DFT results

GGA-PBEsol run on NiFe, (110) film, about 10 Å thick ({110} on the underlying cubic axes), with Mn for the outermost Fe finished: E_vac − EF = 4.10 eV